DFT results

crystal, symmetry, theory, mixing energy relative to SiC and GeC in the F-43m structure [meV/atom]
SiGe3C4, "P-43m, #215", GFN1-xTB (tight binding), -57.52